hexagonal Nb$_{2}$AlC(0001)/orthorhombic MoO$_{3}$(100) stack by r²SCAN+rVV10 with HSE06 band edges (remark: this method failed a lab check: a barrier's change between two metals on one substrate) → Schottky barrier height for electrons 0.212 eV, Schottky barrier height for holes 2.99 eV
fluorite-type PtIn$_{2}$(111)/cubic K$_{2}$SnCl$_{6}$(111) stack by r²SCAN+rVV10 with HSE06 band edges (remark: this method failed a lab check: a barrier's change between two metals on one substrate) → Schottky barrier height for electrons 0.260 eV, Schottky barrier height for holes 3.44 eV
cubic TiC(100)/tetragonal Ga$_{2}$AsP(100) [zincblende (110)] stack, fit 3 by r²SCAN+rVV10 with HSE06 band edges (remark: this method failed a lab check: a barrier's change between two metals on one substrate) → Schottky barrier height for electrons 0.941 eV, Schottky barrier height for holes 0.819 eV
antifluorite-type Na$_{2}$O(110)/Ag(001) interface by r²SCAN+rVV10 with HSE06 band edges → Schottky barrier height for electrons 1.30 eV
hexagonal Ti(10$\bar{1}$0)/orthorhombic GeSe(100) stack by r²SCAN+rVV10 with HSE06 band edges (remark: this method failed a lab check: a barrier's change between two metals on one substrate) → Schottky barrier height for electrons 0.760 eV, Schottky barrier height for holes 0.571 eV
L21 Co$_{2}$MnAl(111)/monoclinic Y$_{2}$SiO$_{5}$(10$\bar{1}$) stack by r²SCAN+rVV10 with HSE06 band edges (remark: this method failed a lab check: a barrier's change between two metals on one substrate) → Schottky barrier height for electrons 2.14 eV, Schottky barrier height for holes 4.42 eV
P63/mmc Zr(0001) on I-4 ZnAl2Te4(100) by r²SCAN+rVV10 with HSE06 band edges (remark: this method failed a lab check: a barrier's change between two metals on one substrate) → Schottky barrier height for electrons 1.46 eV, Schottky barrier height for holes 0.738 eV
fluorite-type CaF$_{2}$(111)/Ti(0001) interface by r²SCAN+rVV10 with HSE06 band edges → Schottky barrier height for electrons 2.46 eV
cubic FeRh(110)/ferroelectric orthorhombic HfO$_{2}$(110) stack by r²SCAN+rVV10 with HSE06 band edges (remark: this method failed a lab check: a barrier's change between two metals on one substrate) → Schottky barrier height for electrons 2.41 eV, Schottky barrier height for holes 3.63 eV
fcc Pt(110)/cubic GaAs(110) stack by r²SCAN+rVV10 with HSE06 band edges (remark: this method failed a lab check: a barrier's change between two metals on one substrate) → Schottky barrier height for electrons 0.885 eV, Schottky barrier height for holes 0.421 eV; vs lab value: Pt on GaAs: Schottky barrier for electrons = 0.84 eV ((100) face, 300 K, n-type, CE surface, I-V), Schottky barrier for holes = 0.48 eV (300 K, p-type)
monolayer SnS on Ir(100) by r²SCAN+rVV10 with HSE06 band edges (remark: the sheet didn't stay whole; this method failed a lab check: a barrier's change between two contacts, against spectra) → Schottky barrier height for electrons 0.819 eV, Schottky barrier height for holes 1.32 eV
bcc W(110)/orthorhombic Ca$_{3}$GeO(110) stack by r²SCAN+rVV10 with HSE06 band edges (remark: this method failed a lab check: a barrier's change between two metals on one substrate) → Schottky barrier height for electrons 0.111 eV, Schottky barrier height for holes 0.499 eV